DFT results

## tetragonal In$_{6}$PAs$_{5}$ (P$\bar{4}$m2, #115)
PET-MAD-S 1.6 (machine-learned potential) results
C$_{44}$: 33.84 GPa
Poisson's ratio (Hill): 0.311
empirical Vickers hardness estimate: 3.711 GPa
longitudinal sound velocity v$_{l}$ (polycrystalline): 4.069 km/s
shear sound speed (polycrystalline): 2.130 km/s
Θ$_{D}$ (elastic): 233.7 K

## tetragonal KMg$_{4}$Sb$_{3}$ (P4/mmm, #123)
PET-MAD-S 1.6+D3(BJ) (machine-learned potential) results
C$_{44}$: 5.84 GPa
Poisson's ratio (Hill): 0.265

## HfZrAu8 (P4/m)
PET-OMat-S (machine-learned potential) results
C$_{44}$: 51.20 GPa
Poisson's ratio (Hill): 0.386
longitudinal sound velocity v$_{l}$ (polycrystalline): 3.386 km/s
shear sound speed (polycrystalline): 1.460 km/s
Θ$_{D}$ (elastic): 186.5 K

## CrSn2 (P6222)
SevenNet-l3i5 (machine-learned potential) results
remark: not the ground state
C$_{44}$: 11.49 GPa
Poisson's ratio (Hill): 0.363
longitudinal sound velocity v$_{l}$ (polycrystalline): 3.085 km/s
shear sound speed (polycrystalline): 1.429 km/s
Θ$_{D}$ (elastic): 174.0 K

## Y2Au3Zn (R-3m)
MACE-MPA-0 (machine-learned potential) results
C$_{44}$: 20.71 GPa
Poisson's ratio (Hill): 0.353
longitudinal sound velocity v$_{l}$ (polycrystalline): 3.156 km/s
shear sound speed (polycrystalline): 1.505 km/s
Θ$_{D}$ (elastic): 183.8 K

## hexagonal Ti$_{4}$InN$_{2}$S (P$\bar{6}$m2, #187)
SevenNet-l3i5 (machine-learned potential) results
C$_{44}$: 60.74 GPa
Poisson's ratio (Hill): 0.312
longitudinal sound velocity v$_{l}$ (polycrystalline): 6.819 km/s
shear sound speed (polycrystalline): 3.567 km/s
Θ$_{D}$ (elastic): 499.6 K

## rhombohedral BaPdHgGa (R3m, #160)
PET-MAD-S 1.6 (machine-learned potential) results
C$_{44}$: 21.28 GPa
Poisson's ratio (Hill): 0.349
longitudinal sound velocity v$_{l}$ (polycrystalline): 3.002 km/s
shear sound speed (polycrystalline): 1.444 km/s
Θ$_{D}$ (elastic): 163.5 K

## tetragonal ordered InP$_{0.2}$As$_{0.8}$ (I$\bar{4}$, #82)
GFN1-xTB (tight binding) results
C$_{44}$: 21.32 GPa
Poisson's ratio (Hill): 0.369
empirical Vickers hardness estimate: 2.394 GPa
longitudinal sound velocity v$_{l}$ (polycrystalline): 3.760 km/s
shear sound speed (polycrystalline): 1.711 km/s
Θ$_{D}$ (elastic): 189.7 K

## cubic TiTaNb$_{2}$ (Fm$\bar{3}$m, #225)
DFT-PBEsol results
C$_{44}$: 23.12 GPa
Poisson's ratio (Hill): 0.424
longitudinal sound velocity v$_{l}$ (polycrystalline): 4.532 km/s
shear sound speed (polycrystalline): 1.644 km/s
Θ$_{D}$ (elastic): 215.3 K

## WRuIr2 (I4/mmm)
MACE-MPA-0 (machine-learned potential) results
C$_{44}$: 279.5 GPa
Poisson's ratio (Hill): 0.242
longitudinal sound velocity v$_{l}$ (polycrystalline): 6.072 km/s
shear sound speed (polycrystalline): 3.542 km/s
Θ$_{D}$ (elastic): 477.2 K

## tetragonal BaScTe$_{2}$F (P4/mmm, #123)
PET-MAD-S 1.6 (machine-learned potential) results
C$_{44}$: 26.42 GPa
Poisson's ratio (Hill): 0.239
longitudinal sound velocity v$_{l}$ (polycrystalline): 4.301 km/s
shear sound speed (polycrystalline): 2.518 km/s
Θ$_{D}$ (elastic): 271.8 K

## LaCuAlSi2 (I-4m2)
MACE-MPA-0 (machine-learned potential) results
C$_{44}$: 43.89 GPa
Poisson's ratio (Hill): 0.286
longitudinal sound velocity v$_{l}$ (polycrystalline): 5.381 km/s
shear sound speed (polycrystalline): 2.943 km/s
Θ$_{D}$ (elastic): 372.1 K

## Y3FeZn2 (P4/mmm)
PET-OMat-S (machine-learned potential) results
C$_{44}$: 10.47 GPa
Poisson's ratio (Hill): 0.325
longitudinal sound velocity v$_{l}$ (polycrystalline): 3.447 km/s
shear sound speed (polycrystalline): 1.755 km/s
Θ$_{D}$ (elastic): 209.9 K

## tetragonal KCsLiVTe4 (I-4)
PET-MAD-S 1.6+D3(BJ) (machine-learned potential) results
C$_{44}$: 4.53 GPa
Poisson's ratio (Hill): 0.322
longitudinal sound velocity v$_{l}$ (polycrystalline): 2.441 km/s
shear sound speed (polycrystalline): 1.250 km/s
Θ$_{D}$ (elastic): 124.6 K

## trigonal HgZn$_{3}$S$_{2}$Te$_{2}$ (P3m1, #156)
SevenNet-l3i5 (machine-learned potential) results
C$_{44}$: 12.76 GPa
Poisson's ratio (Hill): 0.365
longitudinal sound velocity v$_{l}$ (polycrystalline): 3.385 km/s
shear sound speed (polycrystalline): 1.563 km/s
Θ$_{D}$ (elastic): 175.7 K

## Pb2Cd2S3Se (R-3m)
PET-MAD-S 1.6 (machine-learned potential) results
C$_{44}$: 33.58 GPa
Poisson's ratio (Hill): 0.314
longitudinal sound velocity v$_{l}$ (polycrystalline): 3.757 km/s
shear sound speed (polycrystalline): 1.958 km/s
Θ$_{D}$ (elastic): 226.6 K

## trigonal GaB$_{2}$P$_{3}$ (P3m1, #156)
DFT-PBEsol results
C$_{44}$: 78.93 GPa
Poisson's ratio (Hill): 0.213
empirical Vickers hardness estimate: 13.28 GPa
longitudinal sound velocity v$_{l}$ (polycrystalline): 8.175 km/s
shear sound speed (polycrystalline): 4.937 km/s
Θ$_{D}$ (elastic): 672.1 K

## rhombohedral CdHgZn$_{2}$S$_{4}$ (R3m, #160)
Stillinger-Weber (force field) results
C$_{44}$: 26.03 GPa
Poisson's ratio (Hill): 0.326
longitudinal sound velocity v$_{l}$ (polycrystalline): 4.842 km/s
shear sound speed (polycrystalline): 2.462 km/s
Θ$_{D}$ (elastic): 292.1 K

## trigonal Hf$_{2}$TaW$_{2}$N$_{5}$ (P3m1, #156)
MACE-MPA-0 (machine-learned potential) results
C$_{44}$: 92.61 GPa
Poisson's ratio (Hill): 0.312
longitudinal sound velocity v$_{l}$ (polycrystalline): 5.617 km/s
shear sound speed (polycrystalline): 2.936 km/s
Θ$_{D}$ (elastic): 441.0 K

## rhombohedral Lu$_{2}$RhNi$_{3}$ (R$\bar{3}$m, #166)
PET-OMat-S (machine-learned potential) results
C$_{44}$: 49.31 GPa
Poisson's ratio (Hill): 0.330
longitudinal sound velocity v$_{l}$ (polycrystalline): 4.226 km/s
shear sound speed (polycrystalline): 2.127 km/s
Θ$_{D}$ (elastic): 286.1 K

## tetragonal LaAuGa$_{6}$ (P4/mmm, #123)
PET-OMat-S (machine-learned potential) results
C$_{44}$: 40.43 GPa
Poisson's ratio (Hill): 0.325
longitudinal sound velocity v$_{l}$ (polycrystalline): 3.700 km/s
shear sound speed (polycrystalline): 1.885 km/s
Θ$_{D}$ (elastic): 230.1 K

## tetragonal NbVN (P4/nmm, #129)
SevenNet-l3i5 (machine-learned potential) results
C$_{44}$: 99.86 GPa
Poisson's ratio (Hill): 0.267
longitudinal sound velocity v$_{l}$ (polycrystalline): 7.240 km/s
shear sound speed (polycrystalline): 4.085 km/s
Θ$_{D}$ (elastic): 589.6 K

## In4Al2PAs5 (P3m1)
PET-MAD-S 1.6 (machine-learned potential) results
C$_{44}$: 25.39 GPa
Poisson's ratio (Hill): 0.290
empirical Vickers hardness estimate: 4.600 GPa
longitudinal sound velocity v$_{l}$ (polycrystalline): 4.596 km/s
shear sound speed (polycrystalline): 2.499 km/s
Θ$_{D}$ (elastic): 280.0 K

## trigonal PtPdNi$_{2}$Si$_{2}$ (P3m1, #156)
PET-OMat-S (machine-learned potential) results
C$_{44}$: 55.34 GPa
Poisson's ratio (Hill): 0.355
longitudinal sound velocity v$_{l}$ (polycrystalline): 4.515 km/s
shear sound speed (polycrystalline): 2.141 km/s
Θ$_{D}$ (elastic): 301.5 K